DFT results

freestanding (101)-oriented tetragonal Hf<sub>0.5</sub>Zr<sub>0.5</sub>O<sub>2</sub> (P42/nmc) thin film with a thickness of 6 cation layers, indexed on a 3.6 × 3.6 × 5.2 Å cell, Hf and Zr in alternate planes, bare, doped with 1 Ta for Hf and 1 N for O per 45 Å² cell, dopants in the outermost cation layer by PBEsol on r²SCAN+rVV10 geometries (remark: the same calculation in r2SCAN+rVV10 missed its lab check; the doped film is only metastable; the doped film is only metastable with the dopants in the middle) -> segregation energy from the film's middle (negative if favorable) -0.434 eV per Ta
a free-standing (101) film of 6 cation layers cut from tetragonal (P42/nmc) ZrO2, indexed on a 3.6 × 3.6 × 5.2 Å cell, bare, doped with 1 Ta for Zr and 1 N for O per 45 Å² cell, dopants in the second cation layer by r²SCAN+rVV10 (remark: this method missed its lab check) -> segregation energy from the film's middle (negative if favorable) -0.149 eV per Ta